Calculated properties

tetragonal Al<sub>2</sub>Ni<sub>8</sub>RhNb [P4/mmm], Pt-for-Rh substitution (Pt<sub>Rh</sub>), 1 in 4
functional: PBEsol
mean density of states in a window of roughly ±0.4 eV centred on E<sub>F</sub>: 0.893 states/eV per atom